Simulation summary

AgGaS2 (I4/mcm) by DFT (r2SCAN) → formation energy from the elements -0.47 eV per atom; vs experiment: AgGaS2 (I-42d): formation enthalpy -302.8 kJ/mol (298 K, EMF)
BMg₇ (C2/m) by DFT (r2SCAN) → mean atomic volume 20.6 Å3/atom